Calculated properties

Calculations on NaGeAs (P63mc) with r2SCAN+rVV10 yield an energy above competing phases of 3 meV/atom.

Calculations on Li$_{4}$Ge$_{2}$I$_{7}$Br (Pm) with DFT-r2SCAN yield a density of 4.32 g/cm³, an energy above competing phases of 50 meV/atom and a cohesive energy of 2.66 eV/atom.

Calculations on Ni$_{2}$ZrGe (P6$_{3}$/mmc) with DFT-r2SCAN (remark: the magnetic order is undecided) yield a net magnetic moment of 0.07 μB per atom.

With r2SCAN+rVV10, we obtain for CaSiO$_{2}$(OH)$_{2}$ (Fdd2) a volume of 9.6 Å³ per atom.

With r2SCAN+rVV10, we obtain for ZrSiI (P4/nmm) a formation energy of -0.77 eV per atom.

With DFT-r2SCAN, we obtain for Sc$_{2}$Ru$_{12}$P$_{7}$ (P$\bar{6}$) a volume of 13.8 Å³ per atom.

With r2SCAN, for the best-conducting or the mean polarisation, we obtain for K$_{6}$HCl$_{3}$ (P3m1) a photon energy at which transitions between bands give an ε2 of 1 for the best-conducting or the mean polarisation of 4.98 eV and an energy of the lowest plasmon for the best-conducting or the mean polarisation of 1.74 eV.

Calculations on LiNbH$_{6}$Si$_{2}$O$_{10}$ (P1) with a learned potential, harmonic, on a structure that the potential relaxed and DFT didn't yield a lowest optical phonon at Γ (negative if imaginary) by a learned potential of 54 cm⁻¹, a highest phonon at Γ without the LO shift by a learned potential of 3887 cm⁻¹, a lowest phonon among the waves that double the cell (negative if imaginary) by a learned potential of 39 cm⁻¹, a most imaginary phonon (negative, or 0 if there is none) by a learned potential of 0 cm⁻¹, a top of the phonon spectrum by a learned potential of 3889 cm⁻¹ and a mean phonon frequency by a learned potential of 835 cm⁻¹.